First-principles data

r²SCAN+rVV10 + harmonic transition-state theory on rescaled r²SCAN geometries and vibrations gives diffusion of interstitial Cl in Al1 N1 Ti2 (P6_3/mmc) (along the fastest diffusion direction, in the (001) plane) (remark: not checked against measurements; one saddle of the network is mostly a move of host atoms, with an assumed prefactor; most of the impurity would be trapped at vacancies, so a measured diffusivity would be lower) a log₁₀[D(100 °C)/(m² s⁻¹)] of -26.3, a log₁₀[D(400 °C)/(m² s⁻¹)] of -17.3, a log₁₀[D(800 °C)/(m² s⁻¹)] of -13.1, a diffusion activation energy Q (from the slope of the Arrhenius plot at 400 °C) of 1.49 eV and a common logarithm of the diffusion frequency factor D₀ in m²/s at 400 °C of -6.2.
r²SCAN+rVV10 + harmonic transition-state theory on rescaled r²SCAN geometries and vibrations gives He migration by the interstitial mechanism in Ti (P63/mmc) (in the slowest direction, within the (001) plane) (remark: not checked against measurements) a log₁₀[D(100 °C)/(m² s⁻¹)] of -10.2, a log₁₀[D(400 °C)/(m² s⁻¹)] of -8.2, a log₁₀[D(800 °C)/(m² s⁻¹)] of -7.3, a diffusion activation energy Q (from the slope of the Arrhenius plot at 400 °C) of 0.32 eV and a common logarithm of the diffusion frequency factor D₀ in m²/s at 400 °C of -5.8.
r²SCAN+rVV10 + harmonic transition-state theory on rescaled r²SCAN geometries and vibrations gives diffusion of interstitial O in W2C (ditungsten carbide) (P-31m) (transport along [001], the axis of lowest mobility) (remark: not checked against measurements; most of the impurity would be trapped at vacancies, so a measured diffusivity would be lower) a log₁₀[D(100 °C)/(m² s⁻¹)] of -34.0, a log₁₀[D(400 °C)/(m² s⁻¹)] of -21.8, a log₁₀[D(800 °C)/(m² s⁻¹)] of -16.1, a diffusion activation energy Q (from the slope of the Arrhenius plot at 400 °C) of 2.03 eV and a common logarithm of the diffusion frequency factor D₀ in m²/s at 400 °C of -6.6.
r²SCAN + harmonic transition-state theory gives diffusion of interstitial B in Nb (niobium) (Im-3m) (remark: this method missed its lab check on diffusivities) a log₁₀[D(100 °C)/(m² s⁻¹)] of -18.1, a log₁₀[D(400 °C)/(m² s⁻¹)] of -13.0, a log₁₀[D(800 °C)/(m² s⁻¹)] of -10.6, a diffusion activation energy Q (from the slope of the Arrhenius plot at 400 °C) of 0.86 eV and a common logarithm of the diffusion frequency factor D₀ in m²/s at 400 °C of -6.6.
PBEsol + harmonic transition-state theory on rescaled r²SCAN geometries and vibrations predicts that diffusion of interstitial N in Ta2C (tantalum hemicarbide) (P-3m1) (transport along [001], the axis of lowest mobility) (remark: not checked against measurements; one saddle of the network is mostly a move of host atoms, with an assumed prefactor) has a log₁₀[D(100 °C)/(m² s⁻¹)] of -58.1, a log₁₀[D(400 °C)/(m² s⁻¹)] of -34.6, a log₁₀[D(800 °C)/(m² s⁻¹)] of -23.7, a diffusion activation energy Q (from the slope of the Arrhenius plot at 400 °C) of 3.91 eV and a common logarithm of the diffusion frequency factor D₀ in m²/s at 400 °C of -5.4.
RPBE + harmonic transition-state theory on rescaled r²SCAN geometries and vibrations predicts that diffusion of interstitial I in TiSi2 (titanium disilicide) (Fddd) (∥ [010], direction of lowest diffusivity, a ≤ b ≤ c, I resting on Si site with the host atom pushed out) (remark: not checked against measurements; the small cell strains the interstitial, raising its energy; the small cell strains the saddle, raising its energy; one saddle of the network is mostly a move of host atoms, with an assumed prefactor; one hop wasn't confirmed by a DFT saddle, so a barrier may be higher; most of the impurity would be trapped at vacancies, so a measured diffusivity would be lower) has a log₁₀[D(100 °C)/(m² s⁻¹)] of -46.6, a log₁₀[D(400 °C)/(m² s⁻¹)] of -29.1, a log₁₀[D(800 °C)/(m² s⁻¹)] of -21.0, a diffusion activation energy Q (from the slope of the Arrhenius plot at 400 °C) of 2.91 eV and a common logarithm of the diffusion frequency factor D₀ in m²/s at 400 °C of -7.3.
r²SCAN+rVV10 + harmonic transition-state theory on rescaled r²SCAN geometries and vibrations gives diffusion of interstitial Ar in AuAl2 (purple plague) (Fm-3m) (path involves Al kick-out, forming Ar_Al) (remark: not checked against measurements; one saddle of the network is mostly a move of host atoms, with an assumed prefactor; most of the impurity would be trapped at vacancies, so a measured diffusivity would be lower) a log₁₀[D(100 °C)/(m² s⁻¹)] of -11.4, a log₁₀[D(400 °C)/(m² s⁻¹)] of -8.8, a log₁₀[D(800 °C)/(m² s⁻¹)] of -7.7, a diffusion activation energy Q (from the slope of the Arrhenius plot at 400 °C) of 0.41 eV and a common logarithm of the diffusion frequency factor D₀ in m²/s at 400 °C of -5.7.
RPBE + harmonic transition-state theory on rescaled r²SCAN geometries and vibrations gives diffusion of interstitial Cl in Al1 C1 Ti2 (P6_3/mmc) (along the fastest diffusion direction, in the (001) plane) (remark: not checked against measurements; one saddle of the network is mostly a move of host atoms, with an assumed prefactor; a lower path may have been missed; most of the impurity would be trapped at vacancies, so a measured diffusivity would be lower) a log₁₀[D(100 °C)/(m² s⁻¹)] of -19.7, a log₁₀[D(400 °C)/(m² s⁻¹)] of -13.4, a log₁₀[D(800 °C)/(m² s⁻¹)] of -10.4, a diffusion activation energy Q (from the slope of the Arrhenius plot at 400 °C) of 1.05 eV and a common logarithm of the diffusion frequency factor D₀ in m²/s at 400 °C of -5.5.
PBEsol + harmonic transition-state theory on rescaled r²SCAN geometries and vibrations gives S migration by the interstitial mechanism in TiSi (Pnma) (in the fastest direction, along [010]) (remark: not checked against measurements; most of the impurity would be trapped at vacancies, so a measured diffusivity would be lower) a log₁₀[D(100 °C)/(m² s⁻¹)] of -27.7, a log₁₀[D(400 °C)/(m² s⁻¹)] of -18.1, a log₁₀[D(800 °C)/(m² s⁻¹)] of -13.7, a diffusion activation energy Q (from the slope of the Arrhenius plot at 400 °C) of 1.58 eV and a common logarithm of the diffusion frequency factor D₀ in m²/s at 400 °C of -6.3.
PBEsol + harmonic transition-state theory on rescaled r²SCAN geometries and vibrations predicts that an extra O atom in amorphous Ta4N5 (mean over cells, no tunneling) (remark: not checked against measurements; a most stable site has a host atom moved to another place, and a lower one may have been missed; a lower path may have been missed; for H in metallic glasses such barriers are mostly above the measured ones; a learned potential made the glass; may be off by several orders of magnitude) has a diffusion coefficient at 25 °C as log₁₀(D/(m²/s)) of -66.1, a diffusion coefficient at 100 °C as log₁₀(D/(m²/s)) of -54.2 and a diffusion coefficient at 400 °C as log₁₀(D/(m²/s)) of -33.0.